Simulation summary

r2SCAN predicts that MnFe3 (#194) has a N(E) within ~0.2 eV of EF of 0.677 states/eV per atom, a spin polarisation near the Fermi level of -58.22 % and a highest spin magnetic moment among all atomic sites of 3.808 μB.

PET-MAD-S 1.6 (machine-learned potential) gives RbKMgH4(1 0 0) surface (#107) (8.1 Å thick) a surface energy σ of 0.40 J m-2.

LDA predicts that PtPdCu2(1 1 0) surface (#225) (4.2 Å thick) (remark: doubtful: it includes the strain energy of another functional's geometry) has a surface energy σ of 2.02 J m-2.

v2-sregTM predicts that the (010) surface of AuGaSe2 (Pna21) (4.3 Å film) has a conduction band minimum below the vacuum level of 3.87 eV.

r2SCAN gives BaMg2Sn2(1 0 0) surface (#129) (9.7 Å thick) a N(E) within ~0.2 eV of EF of 0.297 states/eV per atom.

r2SCAN gives HfTi4C2N3(1 1 0) surface (#107) (4.3 Å thick) a N(E) within ~0.2 eV of EF of 0.389 states/eV per atom.

HISS gives NaGaSi(11-20) surface (#194) (6.1 Å thick) (remark: doubtful: so small a gap may close between the k-points) a calculated band gap of 0.08 eV.

HSE12 gives the (110) surface of Zn2OS (I-42d) (7.0 Å film) an ionization energy of 6.94 eV.